First-principles data

Q: What does PBEsol give for PtTa2Ti in Ama2, orthorhombic?
A: The θ_D from the mean sound velocity is 359.3 K.

Task: estimate the PBEsol result for Ag3Y6Al2In in Immm.
Answer: θ_D from the mean sound velocity 261.9 K

Q: What does PBEsol give for TiCdBaSe4 in P4/nbm, tetragonal?
A: The θ_D from the mean sound velocity is 174.4 K.

Task: estimate the PBEsol result for MgSc2O in R3m.
Answer: θ_D from the mean sound velocity 343.6 K

Q: What does PBEsol give for chalcopyrite ZnGeN2?
A: The θ_D from the mean sound velocity is 591.1 K.

Task: estimate the HSE06+D3(BJ) result for Ag2ZrCl6 in R-3.
Answer: θ_D from the mean sound velocity 150.7 K

Task: estimate the PBEsol result for InCu2Ba2 in Immm, orthorhombic.
Answer: θ_D from the mean sound velocity 174.1 K

Q: What does PBEsol give for Ga2LiSc in R-3m, rhombohedral?
A: The θ_D from the mean sound velocity is 383.8 K.